r2SCAN predicts that Sc5Zr2 (C2/c) has a formation energy of 0.01 eV per atom.
r2SCAN gives SrCa2Ag2 (I4/mmm) an unscreened plasma energy of the conduction electrons of 3.79 eV, an unscreened plasma energy (minimum over polarisation directions) of 3.61 eV, an energy of the lowest-lying plasmon of 4.26 eV, a width of the transparent region above the plasmon frequency of 0.00 eV, a plasmonic figure of merit −ε′/ε″ at 633 nm of 1.6 and an α_s (opaque sample) of 29 %.
r2SCAN gives LaCuAl6 (P4/mmm) an interband contribution to ε_2 at 3 eV of 24 and an interband contribution to ε_2 at 5 eV of 6.1.
r²SCAN+rVV10 gives C32H24N6O2 (P-1) a conduction-band effective mass of 4.70 m_0.
r2SCAN gives Sc2HfS4 (Cmmm) a reflectivity at 450 nm of 19 %, a reflectivity at 550 nm of 7 %, a reflectivity at 633 nm of 18 % and a reflectivity at 650 nm of 24 %.
r2SCAN gives LaCoAl2 (Cmcm) a lanthanum electric field gradient (V_zz) of -10.4 ×10²¹ V/m², an EFG asymmetry parameter η at the La site of 0.29, a size of the La NMR quadrupolar coupling C_Q of 51.9 MHz, a La NQR frequency ν_NQR (highest line) of 11.0 MHz, a cobalt electric field gradient (V_zz) of 10.1 ×10²¹ V/m² and an EFG asymmetry parameter η at the Co site of 0.14.
r²SCAN+U shifted to the HSE06 gap gives Rb3MnO3 (P21/c) an absorption threshold for vertical transitions at α = 1 μm⁻¹ of 3.06 eV, a calculated offset of the absorption onset above the band gap of 0.07 eV, an absorption threshold for vertical transitions at α = 10 μm⁻¹ of 4.09 eV, an optical absorption coefficient for vertical transitions at a wavelength of 589 nm of 0.00 per μm and a limiting efficiency of a 0.5-micrometre-thick solar cell based on the direct absorption spectrum of 3.6 %.
r2SCAN predicts that Sr4Ag3Au (Pmm2) has an elastic shear modulus of 15.7 GPa, a Young's modulus E of 40.6 GPa, a Poisson's ratio of 0.29, a crystal density of 5.83 g/cc, an incompressibility K of 32.6 GPa and a universal anisotropy index (5G_V/G_R + K_V/K_R − 6) of 0.23.